At the transition-state theory on HSE06-D3(BJ)//r²SCAN+rVV10 level, the reaction O-Zr(NEtMe)3* + O3 → O-Zr(NEtMe)2(NMeCHMe-OOOH)* (oxidant's insertion; following O-H* + Zr(NEtMe)4 → O-Zr(NEtMe)3* + HNEtMe; the grafted Zr is bonded to one O and one OH of the surface) on hydroxylated α-cristobalite SiO2(101) with 4.9 single silanols per nm² (cell cross-section 1.63 nm² parallel to the surface) (remark: not checked against measurements; a higher saddle may lie on the way; a spin crossing wasn't calculated; an electron probably moves on adsorption; its electronic state is in doubt; one determinant describes ozone poorly; the surface has already gained unpaired spins) shows a log10 of the rate constant of crossing the barrier in s⁻¹ (from the adsorbed state, 100 °C) of 8.4, a log10 of the rate constant of crossing the barrier in s⁻¹ (from the adsorbed state, 200 °C) of 9.4, a log10 of the rate constant of crossing the barrier in s⁻¹ (from the adsorbed state, 300 °C) of 10.0 and a log10 of the rate constant of crossing the barrier in s⁻¹ (from the adsorbed state, 400 °C) of 10.5.